Computed values

Compound	Symmetry	System	measured	Theory	Remark	Result
2H-SiC	-	+4.5% shear strain between [1-100] and [11-20]	unstrained SiC (2H, P63mc): band gap = 3.2 eV	HSE06 hybrid DFT	-	computed bandgap 3.09 eV
ordered Hg0.2Zn0.8Te	I-4, #82	-	-	DFT (PBEsol)	-	effective mass of electrons 0.06 m₀
LuCuO2	P63/mmc	-0.5% biaxial strain in the (10-10) plane	-	r2SCAN+D3(BJ)-ATM	without LO-TO splitting	ω_max(Γ) 759 1/cm
ordered In0.6Al0.4P0.4As0.6	R3m, #160	-0.5% biaxial strain in the (0001) plane	-	DFT-LDA	-	computed Eg^dir 0.298 eV
LaPd2Al	R-3m, #166	-	-	DFT (PBEsol)	-	lowest zone-center optical phonon frequency (negative if imaginary) 92.79 1/cm
CuV2O6	P-1	+0.5% uniaxial strain along [001]	-	MACE-MPA-0+D3(BJ) (machine-learned potential)	-	ΔE vs. the undeformed cell 0.054 meV/atom; uniaxial stress (tension positive) 0.261 GPa
Ca2VO4	I4/mmm, #139	-	-	rMS-RPBEl	-	E_f -2.65 eV atom⁻¹
MgPb3Sn2S6	P3m1, #156	-	-	r2SCAN meta-GGA	without LO-TO splitting	ω_max(Γ) 283 1/cm
Ge3Sn2SeTe4	I4mm	-	-	r2SCAN meta-GGA	without LO-TO splitting	ω_max(Γ) 182 1/cm
Ba2LaTaO6	C2/m, #12	-	-	HSE06+BSE	doubtful	Eb^exc of the direct-exciton ground state 0.603 eV; n at 589 nm including e–h interaction 2.185
Ta4Pt3	P6/mmm	-	-	PET-OMat-S (machine-learned potential)	-	bulk modulus B 233 GPa
CaV2O6	C2/m, #12	-	formation enthalpy = -2329.3 kJ/mol (single crystal, 298 K)	rSCAN	doubtful: it includes the strain energy of another functional's geometry	E_f -2.82 eV atom⁻¹